Computed values

| Compound | Symmetry | Case | Theory | Volume [Å³/atom] |
|---|---|---|---|---|
| Ba3Cr2O5F2 | I4/mmm | - | PBE+U | 15.1 |
| Zn3SeTe2 | I-4m2 | +1.2% uniaxial strain along [001] | SevenNet-l3i5 (machine-learned potential) | 27.6 |